DFT results

When P_i in chalcopyrite BeSiP2 is calculated with r2SCAN with HSE06 band edges (remark: further charges may be stable), the ZPL (h⁺ capture at q = -1) is 1.22 eV, the structural relaxation energy after a defect of charge -1 captures a hole is 0.19 eV, the ⟨ħω⟩ (h⁺ capture, initial q = -1) is 48 meV, the lower limit of the Huang-Rhys parameter for hole capture at q = -1 is 3.9, the classical barrier for nonradiative hole capture in charge state -1 is 1.45 eV and the PL band maximum ħω_max for radiative capture of a VBM hole in charge state -1 is 1.04 eV.
When a (101)-oriented surface of Sr3FeRhO7 (I4mm) (a half-occupied layer of Sr termination above O, Sr and O) is calculated with r²SCAN, the work function φ is 3.3 eV.
We ran r2SCAN+rVV10 on yttrium tritelluride (Cmcm) and found that its cell volume per atom is 30 A^3/atom.
We ran r2SCAN with HSE06 band edges on v_Ba in barium metasilicate (R-3m) (site 6c at 0 0 0.21, in the growth that favours it most) and found that its defect formation energy of the +1 charge state for EF at the valence band edge is 3.18 eV, its defect formation energy of the -1 charge state for EF at the valence band edge is 4.10 eV and its defect formation energy of the -2 charge state for EF at the valence band edge is 5.36 eV.
When Cl_S in silver copper sulfide (Pnma) is calculated with r2SCAN with HSE06 band edges, the (1+/1-) thermodynamic transition level above the valence band edge is 0.87 eV and the (1+/1-) thermodynamic transition level below the conduction band edge is 0.35 eV.
When a (111)-oriented surface of CrRh3 (Pm-3m) (CrRh3 termination above CrRh3) is calculated with r²SCAN, the tensile surface stress τ averaged over in-plane directions is 1.9 N/m.
When a (112)-oriented surface of Ba5Si3 (P4/ncc) (Ba termination above Ba and Ba) is calculated with r²SCAN, the surface energy γ is 0.5 J/m2.
When Si on Ga's site in wurtzite GaN (P63mc) is calculated with HSE (remark: further charges may be stable), the donor ionization energy (1+/0) is 0.03 eV. In the lab, GaN (2H, P63mc) shows a defect level below the conduction band of 20 meV (for Si, 300 K, donor, shallowest reported).
When the (111) surface of Sr2MgWO6 (Fm-3m) (ending in half a plane of Mg over SrO3) is calculated with r²SCAN, the onset of empty surface states below the bulk CB edge is 0.24 eV and the tensile surface stress τ averaged over in-plane directions is -0.8 N/m.
We ran r2SCAN with HSE06 band edges on Mg on Al's site in Ca4Al2Si2O11 (C2) (remark: further charges may be stable) and found that its acceptor ionization energy (0/1-) is 1.46 eV and its (0/1-) thermodynamic transition level below the conduction band edge is 5.11 eV.
When a (100)-oriented surface of K3AuSn4 (Pmmn) (Sn termination above K3AuSn2) is calculated with r²SCAN, the occupied surface-state energy referenced to the valence band top is 0.37 eV and the tensile surface stress τ averaged over in-plane directions is 0.0 N/m.
When a configurationally random alloy of YxGd1−xTiO3 (x = 0.625) (Pnma) is calculated with r2SCAN+U, the heat of mixing is 0.6 meV atom⁻¹, the regular-solution interaction parameter is 0.012 eV per shared site, the total spin moment per atom is 0.32 μB per atom, the theoretical density is 5.97 g/cm3 and the (V − V_Vegard)/V_Vegard is 0.0 %.